First-principles data

crystal; space group; functional; N(EF) [per eV per atom]
La2RhGe6; P-3m1; DFT (r2SCAN); 0.30
Mg17AgAl11; Cm; DFT (r2SCAN); 0.32
ThCoSn; P-62m; DFT (r2SCAN); 0.27
Mg2CoRuGe2; Ibam; DFT (r2SCAN); 0.30
C14 Laves phase DyMg2; -; DFT (r2SCAN); 0.93
La2Rh4Ga3Sn; P-4m2; DFT (r2SCAN); 0.52
Co5Pt; P-62m; DFT (r2SCAN); 0.81
Nb5Rh4Zn; P4/mmm; DFT (r2SCAN); 0.75